DFT results

formula; case; method; remark; free energy of the pre-reaction complex with respect to the isolated reactants at 25 °C [kJ/mol]; G_rel of TS1 (Ge-F formation, Ge-Ge scission, H transfer, T = 25 °C, isolated reactants as zero) [kJ/mol]; Gibbs energy with respect to the infinitely separated reactants of the intermediate with the bond cleaved and a new group attached to the centre at 25 °C [kJ/mol]; ΔG(TS2, 2 H transfers) vs. separated reactants at 25 °C [kJ/mol]; ΔGPC relative to isolated reactants (T = 25 °C) [kJ/mol]
Ge–Ge bond scission in Ge(GeH3)2(OH)-GeH3 (Ge cluster model) by aqueous HF2⁻ in the presence of NH4⁺; 3 more waters included explicitly, 1 mol dm⁻³ etchant with its components already associated, proceeds directly with no adduct; ωB97M-V/C-PCM//B3LYP-D4; this method missed its lab check; 29.0; 133.8; 132.0; 140.8; 26.8